Calculations on BaCeN2 in P63/mmc with DFT (r2SCAN) yield a static dielectric constant ε_0 of 69.0.
With r2SCAN+U and HSE06, we obtain for infinite-layer FeSrO2 a static dielectric constant ε_0 of 14.5.
With r2SCAN and r2SCAN+rVV10, we obtain for Ag2GaAlTe4 in I-4 a static dielectric constant ε_0 of 10.7.
Calculations on Ge3As4 in P-43m, No. 215 with DFT (r2SCAN) yield a static dielectric constant ε_0 of 17.9.
With DFT (r2SCAN), we obtain for VAgOF4 in P21/c, No. 14 a static dielectric constant ε_0 of 8.2.
Calculations on ZnCs3H5 in I4/mcm, No. 140 with DFT (r2SCAN) yield a static dielectric constant ε_0 of 8.4.
With DFT (r2SCAN), we obtain for NaPTeO5 in P-1, No. 2 a static dielectric constant ε_0 of 11.7.
With r2SCAN+rVV10 and PBEsol+U, we obtain for EuI2 in Pnma, No. 62 a static dielectric constant ε_0 of 7.1.
Calculations on IrNiF6 in R-3, No. 148 with r2SCAN+U and HSE06 yield a static dielectric constant ε_0 of 4.7.
With r2SCAN and r2SCAN+rVV10, we obtain for V2BaF12 in C2, No. 5 a static dielectric constant ε_0 of 5.8.
With r2SCAN and r2SCAN+rVV10, we obtain for Sn2SeS in Pmc21 a static dielectric constant ε_0 of 30.0.
With r2SCAN+U and HSE06, we obtain for VSnMg2O6 in P1, No. 1 a static dielectric constant ε_0 of 16.7.
Calculations on NaTi2(AsO4)3 in R-3c with DFT (r2SCAN) (remark: has imaginary modes) yield a static dielectric constant ε_0 of 15.5.
Calculations on pyrochlore Ru2Nd2O7 with PBEsol+U yield a static dielectric constant ε_0 of 20.3.
With r2SCAN and r2SCAN+rVV10, we obtain for C4H4Li2O6 in C2221 a static dielectric constant ε_0 of 3.8.
With r2SCAN and r2SCAN+rVV10, we obtain for RhTeCl in C2/m, No. 12 a static dielectric constant ε_0 of 13.3.